compound  symmetry  case  functional  remark  result
CaF2-type NiSi2  -  neutral Si interstitial, supercell of 24 atoms, under nickel-rich conditions  rSCAN  doubtful: it includes the strain energy of another functional's geometry  defect formation energy 5.3 eV
Co2AlBi  #4  -  PBE  doubtful  density of states within about 0.2 eV of the Fermi level 0.592 states/eV per atom
ordered Sc0.25Al0.75N  #221  neutral Al vacancy defect, vs. pure elements, 32 atoms/cell  r²SCAN+D3(BJ)-ATM  -  defect formation energy 7.6 eV
ordered Sn0.75Ge0.25O2  #25  -  HSE06@PBE  -  calculated widest gap near the Fermi level 2.246 eV; calculated gap between filled and empty levels 2.246 eV